Relaxed structures from a DFT study of these cases:
- MoO2Cl2 adsorbed on a full inhibitor layer of phenylphosphonic acid (bound by PhPO3H2 + OH* → PC6H6O3* + H2O; 3.4 per nm²) on amorphous SiO2 with 4.1 OH per nm²
- the reaction [C6H5O3P]H* + MoO2Cl2 → [C6H5O3P]MoO2Cl* + HCl at a full inhibitor layer of phenylphosphonic acid (bound by PhPO3H2 + OH* → PC6H6O3* + H2O; 3.4 per nm²) on amorphous SiO2 with 4.1 OH per nm²
- the reaction O-H* + MoO2Cl2 → O-MoO2Cl* + HCl at a full inhibitor layer of phenylphosphonic acid (bound by PhPO3H2 + OH* → PC6H6O3* + H2O; 3.4 per nm²) on amorphous SiO2 with 4.1 OH per nm²
- MoO2Cl2 adsorbed on a full inhibitor layer of phenylphosphonic acid (bound by PhPO3H2 + OH* → PC6H6O3* + H2O; 3.4 per nm²), less one molecule per cell, on amorphous SiO2 with 4.1 OH per nm²
- the reaction [C6H5O3P]H* + MoO2Cl2 → [C6H5O3P]MoO2Cl* + HCl at a full inhibitor layer of phenylphosphonic acid (bound by PhPO3H2 + OH* → PC6H6O3* + H2O; 3.4 per nm²), less one molecule per cell, on amorphous SiO2 with 4.1 OH per nm²
- the reaction O-H* + MoO2Cl2 → O-MoO2Cl* + HCl at a full inhibitor layer of phenylphosphonic acid (bound by PhPO3H2 + OH* → PC6H6O3* + H2O; 3.4 per nm²), less one molecule per cell, on amorphous SiO2 with 4.1 OH per nm²

They can include metastable forms and reference structures, such as a clean host or a free molecule. Learned potentials proposed many of the starting structures, and made any amorphous part.

A slab (C24Cl2H32MoO70P4Si29), relaxed in r2SCAN+rVV10 with the first 34 atoms held:
162
Lattice="12.0481 0 0 -0.1842 12.0409 0 0 0 27.5" pbc="T T F"
H 6.495 8.504 6
H 1.397 2.37 6.221
H 5.891 4.253 6.189
H 11.44 11.547 6.235
O 0.269 11.591 6.618
O 0.771 2.226 6.933
O 8.161 3.645 7.092
H 10.633 4.226 7.212
Si 6.606 3.958 7.436
Si 6.571 8.685 7.449
Si 0.771 0.764 7.654
O 7.192 10.182 7.743
H 2.94 4.14 7.884
Si 9.444 3.98 8.027
O 5.941 2.668 8.148
O 7.549 7.546 8.092
O 5.076 8.57 8.086
O 2.237 0.405 8.21
O 6.488 5.182 8.481
O 9.145 0.083 8.704
O 11.695 0.874 8.784
O 9.067 5.368 8.81
O 3.884 10.753 8.875
O 9.703 2.679 8.951
Si 7.654 6.183 8.968
Si 7.948 10.878 9
Si 3.326 0.06 9.347
Si 10.2 1.178 9.301
Si 4.285 9.267 9.312
O 8.806 9.659 9.647
O 2.968 8.441 9.835
O 6.863 11.426 10.101
O 5.329 9.28 10.562
O 2.308 11.819 10.685
Si 3.014 4.304 9.333
O 3.008 5.896 9.499
O 4.471 1.163 9.66
Si 5.366 2.511 9.675
O 4.381 3.743 9.993
O 1.789 3.607 10.135
O 7.309 6.448 10.518
Si 2.841 7.036 10.602
O 10.337 1.107 10.902
O 6.502 2.592 10.857
Si 9.193 9.464 11.211
O 1.398 6.82 11.32
O 11.702 3.304 11.526
O 10.664 10.034 11.459
Si 1.27 3.341 11.648
O 4.12 7.052 11.614
O 9.031 7.944 11.721
Si 7.114 11.466 11.711
O 9.012 3.168 11.791
Si 10.44 2.378 11.912
Si 4.97 8.415 11.928
Si 7.601 2.397 12.043
Si 7.673 7.083 11.95
Si 1.981 0.32 12.111
O 7.979 0.83 12.079
O 8.161 10.323 12.093
O 1.939 1.951 12.186
O 0.288 11.866 12.303
O 6.425 7.981 12.484
O 1.667 4.591 12.627
Si 11.428 10.624 12.748
O 5.87 11.312 12.739
Si 1.162 6.132 12.781
O 3.989 9.312 12.846
O 7.959 5.933 13.038
H 4.271 3.04 13.108
O 0.312 9.388 13.205
O 2.713 11.669 13.253
O 10.75 1.836 13.391
O 11.702 6.112 13.411
O 7.132 2.684 13.576
H 5.564 5.073 13.608
O 1.912 7.193 13.771
Si 3.342 10.328 13.932
O 10.395 11.243 13.861
C 4.162 3.522 14.072
Si 1.135 8.535 14.31
C 4.884 4.672 14.351
Si 5.952 11.238 14.38
Si 10.395 0.707 14.474
Si 8.475 5.764 14.559
O 9.071 4.28 14.724
H 2.775 2.063 14.824
O 2.258 9.546 14.845
O 7.058 10.122 14.801
Si 7.473 1.829 14.925
Si 11.247 6.623 14.9
O 9.656 6.845 14.898
O 4.504 10.807 14.924
O 6.401 0.636 15.028
O 8.918 1.08 15.013
C 3.316 2.979 15.034
O 5.491 7.793 15.119
H 6.127 8.54 15.087
O -0.019 7.986 15.308
H 9.51 4.084 15.591
C 4.757 5.289 15.598
O 7.293 6.11 15.609
O 11.51 0.831 15.657
H 7.433 10.26 15.692
O 11.716 5.536 16.027
P 5.855 6.603 16.091
O 7.189 2.735 16.259
C 3.159 3.611 16.26
C 3.867 4.773 16.537
H 2.506 3.185 17.008
H 2.711 0.483 17.126
O 10.159 3.931 17.084
P 11.931 0.699 17.169
P 11.255 4.916 17.407
C 0.755 11.325 17.382
C 2.139 11.538 17.354
H 3.763 5.265 17.495
H 8.803 6.469 17.469
O 5.855 6.911 17.525
O 0.627 1.899 17.622
H 4.078 10.664 17.624
H 11.232 9.885 17.731
C 0.254 10.061 17.696
C 3.008 10.501 17.654
P 7.332 2.626 17.831
Cl 7.454 10.633 17.801
O 10.583 0.429 17.9
H 0.519 3.27 17.885
H 8.934 4.012 17.897
H 7.627 11.99 17.855
O 0.458 4.302 18.045
C 1.137 9.027 17.983
C 2.509 9.245 17.973
O 8.152 1.384 18.148
H 0.744 8.049 18.217
H 3.195 8.436 18.197
O 7.991 3.933 18.296
C 9.424 6.761 18.306
H 5.478 0.483 18.447
C 10.682 6.183 18.512
C 5.76 2.614 18.639
C 5.074 1.412 18.833
H 5.798 4.736 19.028
H 7.938 8.096 19.054
C 5.263 3.805 19.176
C 8.928 7.689 19.209
C 3.888 1.408 19.551
C 11.428 6.531 19.641
H 3.357 0.478 19.709
Mo 9.936 1.007 19.66
H 0.335 6.053 19.82
O 10.143 2.657 19.868
C 4.071 3.787 19.887
C 3.382 2.595 20.07
H 3.683 4.71 20.3
C 9.692 8.06 20.311
O 11.194 0.325 20.543
C 10.936 7.479 20.528
H 2.451 2.583 20.624
Cl 8.185 0.297 20.946
H 9.307 8.792 21.011
H 11.522 7.757 21.395

A slab (C24ClH31MoO70P4Si29), relaxed in r2SCAN+rVV10 with the first 34 atoms held:
160
Lattice="12.0481 0 0 -0.1842 12.0409 0 0 0 27.5" pbc="T T F"
H 6.495 8.504 6
H 1.397 2.37 6.221
H 5.891 4.253 6.189
H 11.44 11.547 6.235
O 0.269 11.591 6.618
O 0.771 2.226 6.933
O 8.161 3.645 7.092
H 10.633 4.226 7.212
Si 6.606 3.958 7.436
Si 6.571 8.685 7.449
Si 0.771 0.764 7.654
O 7.192 10.182 7.743
H 2.94 4.14 7.884
Si 9.444 3.98 8.027
O 5.941 2.668 8.148
O 7.549 7.546 8.092
O 5.076 8.57 8.086
O 2.237 0.405 8.21
O 6.488 5.182 8.481
O 9.145 0.083 8.704
O 11.695 0.874 8.784
O 9.067 5.368 8.81
O 3.884 10.753 8.875
O 9.703 2.679 8.951
Si 7.654 6.183 8.968
Si 7.948 10.878 9
Si 3.326 0.06 9.347
Si 10.2 1.178 9.301
Si 4.285 9.267 9.312
O 8.806 9.659 9.647
O 2.968 8.441 9.835
O 6.863 11.426 10.101
O 5.329 9.28 10.562
O 2.308 11.819 10.685
Si 3.016 4.303 9.332
O 3.002 5.894 9.502
O 4.471 1.163 9.66
Si 5.365 2.512 9.671
O 4.385 3.747 9.992
O 1.798 3.592 10.13
O 7.311 6.454 10.515
Si 2.837 7.035 10.604
O 6.512 2.593 10.836
O 10.345 1.106 10.901
Si 9.183 9.473 11.217
O 1.395 6.82 11.323
O 11.71 3.307 11.513
O 10.645 10.052 11.487
Si 1.278 3.333 11.644
O 4.12 7.051 11.612
O 9.022 7.958 11.735
Si 7.1 11.489 11.705
O 9.024 3.174 11.775
Si 10.45 2.382 11.906
Si 4.972 8.411 11.928
Si 7.61 2.409 12.023
Si 7.671 7.079 11.95
Si 1.991 0.309 12.122
O 7.991 0.84 12.061
O 8.136 10.326 12.116
O 1.937 1.94 12.188
O 0.304 11.844 12.336
O 6.427 7.981 12.488
O 1.678 4.586 12.615
O 5.853 11.361 12.727
Si 1.165 6.124 12.784
Si 11.417 10.625 12.784
O 4.003 9.31 12.853
O 7.962 5.929 13.029
H 4.307 3.006 13.109
O 0.261 9.37 13.26
O 2.736 11.661 13.258
O 10.768 1.842 13.382
O 11.714 6.087 13.431
O 7.116 2.708 13.54
H 5.654 4.991 13.644
O 1.918 7.191 13.764
Si 3.352 10.315 13.944
O 10.373 11.259 13.882
C 4.161 3.516 14.055
Si 1.13 8.513 14.333
H 7.844 10.086 14.307
C 4.913 4.64 14.352
Si 5.94 11.275 14.374
Si 10.383 0.74 14.483
Si 8.486 5.744 14.547
O 9.097 4.265 14.674
H 2.663 2.141 14.75
O 2.259 9.533 14.842
O 7.043 10.17 14.839
O 8.88 1.098 14.95
Si 7.446 1.86 14.897
Si 11.249 6.583 14.926
O 9.659 6.838 14.887
O 4.523 10.779 14.942
O 6.349 0.686 14.998
C 3.233 3.036 14.972
O 5.533 7.794 15.173
H 6.139 8.559 15.238
O 0.008 7.93 15.348
H 9.498 4.032 15.554
C 4.745 5.29 15.577
O 7.301 6.055 15.601
O 11.473 0.902 15.681
O 11.664 5.475 16.045
P 5.874 6.563 16.107
O 7.188 2.788 16.219
C 3.022 3.71 16.167
C 3.771 4.841 16.468
H 2.295 3.348 16.878
H 2.386 0.272 16.986
O 10.103 3.809 17.017
P 11.61 0.582 17.238
C 1.803 11.364 17.329
P 11.216 4.766 17.388
H 3.635 5.353 17.411
H 8.903 6.536 17.414
C 0.417 11.194 17.446
O 5.887 6.829 17.549
H 3.733 10.464 17.579
O 10.179 0.264 17.672
C 2.662 10.336 17.679
P 7.21 2.499 17.779
O 0.275 1.7 17.918
H 0.325 2.986 17.937
H 8.963 3.738 17.893
C -0.097 9.979 17.897
O 7.765 1.095 17.959
O 0.401 4.087 17.964
H 10.882 9.843 18.008
H 5.014 0.651 18.091
C 2.148 9.128 18.14
C 0.775 8.95 18.238
C 9.464 6.674 18.329
O 8.079 3.597 18.414
H 2.825 8.327 18.415
C 4.735 1.594 18.548
C 5.613 2.681 18.501
C 10.645 5.961 18.567
H 0.371 8.011 18.59
C 5.282 3.887 19.124
H 5.959 4.73 19.08
H 8.062 8.092 19.096
C 3.525 1.721 19.212
H 2.841 0.884 19.262
C 8.978 7.55 19.286
Mo 9.068 0.281 19.386
O 8.834 10.651 19.579
C 3.191 2.923 19.828
C 4.066 4 19.784
C 11.311 6.105 19.787
H 0.16 5.529 19.977
O 10.369 0.864 20.279
H 2.242 3.01 20.344
H 3.809 4.936 20.266
C 9.662 7.714 20.487
C 10.819 6.986 20.74
Cl 7.407 0.918 20.866
H 9.286 8.411 21.225
H 11.34 7.104 21.682
